Simulation summary

When the decomposition of surface-bound CH3CH2I to surface-bound CH2CH2I and H on Mo(110) with 10.7 coadsorbed O atoms per nm² (1.12 nm² cell) is calculated with harmonic transition-state theory on RPBE//rev-vdW-DF2 (remark: the layer has a lower arrangement that the search missed; the barrier may be too high, as the path starts above the reactants' lowest state; the layer rearranges into a higher form than its reference, and a lower one may exist; further bonds break past the saddle), the log10 of the forward rate coefficient in s⁻¹ at 200 °C is -3.7, the log10 of the forward rate coefficient in s⁻¹ at 300 °C is -1.0 and the log10 of the forward rate coefficient in s⁻¹ at 400 °C is 0.9.

When the reaction of adsorbed Rh(hfac) with adsorbed O giving adsorbed Rh and adsorbed CF3C(O)2CHC(CF3)O on Rh(100) (hfac: hexafluoroacetylacetonate) is calculated with harmonic transition-state theory on r2SCAN+rVV10//rev-vdW-DF2 (remark: the same calculation in rev-vdW-DF2 missed its lab check on barriers; a bond is so stretched that an adsorbate may be little more than its pieces; the saddle is only one stage's, and another may be higher; the barrier may be too low, as DFT didn't follow the whole path; the barrier may be far too high, as the path may not begin at the reactant's lowest pose; DFT didn't follow the whole path), the common logarithm of the rate constant of the forward reaction in s⁻¹ per site, at 200 °C and unit coverages is -5.1, the common logarithm of the rate constant of the forward reaction in s⁻¹ per site, at 300 °C and unit coverages is -2.1 and the common logarithm of the rate constant of the forward reaction in s⁻¹ per site, at 400 °C and unit coverages is -0.1.

We ran harmonic transition-state theory on r2SCAN+rVV10//rev-vdW-DF2 on H transfer to the surface, BH2OC(CF3)(CHC(CF3)(O))* → BHOC(CF3)(CHC(CF3)(O))* + H*, on Ir(211) (remark: the same calculation in rev-vdW-DF2 missed its lab check on barriers; a bond is so stretched that an adsorbate may be little more than its pieces; a lower, chelated state may have been missed; the barrier may be far too high, as the path may not begin at the reactant's lowest pose) and found that its log10 of the forward rate coefficient in s⁻¹ at 200 °C is 11.4, its log10 of the forward rate coefficient in s⁻¹ at 300 °C is 11.6 and its log10 of the forward rate coefficient in s⁻¹ at 400 °C is 11.7.

We ran harmonic transition-state theory on r2SCAN+rVV10//rev-vdW-DF2 on the reaction Ru(EtCp)(dmpd)* → Ru(CH3C(CH)CHC(CH2)CH3)(EtCp)* + H* on Ru(10-15) precovered with 5.9 CO per nm² (1.69 nm² cell, dmpd: 2,4-dimethylpentadienyl) (remark: the same calculation in rev-vdW-DF2 missed its lab check on clean surfaces' barriers; the barrier may be too high, as the path starts above the reactants' lowest state; may be too fast, as any rise to the separated fragments isn't counted) and found that its log10 of the forward rate coefficient in s⁻¹ at 200 °C is 9.3, its log10 of the forward rate coefficient in s⁻¹ at 300 °C is 10.3 and its log10 of the forward rate coefficient in s⁻¹ at 400 °C is 10.9.